- Co4GeSi3 (space group R3, No. 146), biaxially strained by -3.6% in the (10-10) plane, cell otherwise fixed: GFN1-xTB (tight binding) E(ε) − E(0) 45.97 meV atom⁻¹, avg. in-plane stress (+ = tension) -19.70 GPa
- AuCuTe2 (space group R-3m, No. 166), using the CuSbTe2 cell parameters: r2SCAN+D3(BJ)-ATM+SOC density of states within about 0.2 eV of the Fermi energy 0.547 states/eV per atom, mean magnitude of the group velocity on the Fermi surface 7.443 10⁵ m/s
- VSnS4 (space group Cmmm), at 3 GPa: DFT (PBEsol) magnetic moment 0.17 μB/atom
- InAl2P2As (space group I-4m2): GFN1-xTB (tight binding) modulus of rigidity (Hill average) 27.59 GPa, VRH-averaged elastic modulus E 73.04 GPa, elastic stiffness c11 112.1 GPa, elastic stiffness c12 42.07 GPa, elastic stiffness c13 58.14 GPa, elastic stiffness c33 82.27 GPa